r²SCAN gives L12 Pd3Cu a mean phonon frequency (Pd) of 148 cm-1 and a mean phonon frequency (Cu) of 153 cm-1.

r²SCAN+U predicts that MnOF (#12) has a mean phonon frequency (Mn) of 280 cm-1, a mean phonon frequency (O) of 462 cm-1 and a mean phonon frequency (F) of 289 cm-1.

r²SCAN gives lead arsenite (#14) a mean phonon frequency (Pb) of 81 cm-1, a mean phonon frequency (As) of 231 cm-1 and a mean phonon frequency (O) of 415 cm-1.

r²SCAN gives NbMnGe (P-62m) a mean phonon frequency (Nb) of 169 cm-1, a mean phonon frequency (Mn) of 207 cm-1 and a mean phonon frequency (Ge) of 206 cm-1.

r²SCAN gives Ta3Si (P42/n) a mean phonon frequency (Ta) of 136 cm-1 and a mean phonon frequency (Si) of 379 cm-1.

r²SCAN+U gives NASICON-type lithium iron(III) phosphate a mean phonon frequency (Li) of 381 cm-1, a mean phonon frequency (Fe) of 250 cm-1, a mean phonon frequency (P) of 642 cm-1 and a mean phonon frequency (O) of 509 cm-1.

r²SCAN gives YbCu4Ag (F-43m) a mean phonon frequency (Yb) of 100 cm-1, a mean phonon frequency (Cu) of 157 cm-1 and a mean phonon frequency (Ag) of 95 cm-1.

r²SCAN+rVV10 gives RbHoS2 (#166) a mean phonon frequency (Rb) of 86 cm-1, a mean phonon frequency (Ho) of 107 cm-1 and a mean phonon frequency (S) of 225 cm-1.